First-principles data

ZnInGa6 (Pmm2) | r²SCAN | hyperbolic bandwidth 0.00 eV | average imaginary part of the interband relative permittivity (800–2500 nm) 24
V2MoCr (F-43m) | r²SCAN | interband part of Im ε(ω) at a photon energy of 0.5 eV 66 | interband part of Im ε(ω) at a photon energy of 0.75 eV 32 | interband part of Im ε(ω) at a photon energy of 1 eV 31 | interband part of Im ε(ω) at a photon energy of 1.25 eV 32 | interband part of Im ε(ω) at a photon energy of 1.5 eV 29 | interband part of Im ε(ω) at a photon energy of 2 eV 33